Simulation summary

When Pd3Au (I4/mmm) is calculated with PET-OMat-S (machine-learned potential), the lowest Γ-point phonon frequency excluding acoustic modes (imaginary reported as negative) is 115.6 cm^-1. We ran r²SCAN on RaSrBr₄ (R3̄m, rhombohedral) and found that its static dielectric constant ε_0 is 8. When ZrIrZnIn (F4̄3m, cubic) is calculated with DFT-LDA, the calculated band gap is 0.0 eV. We ran r2SCAN+rVV10 on Ba₂Ag₅BiSe₅S (Cm, monoclinic) and found that its volume per atom is 25 Å³ per atom.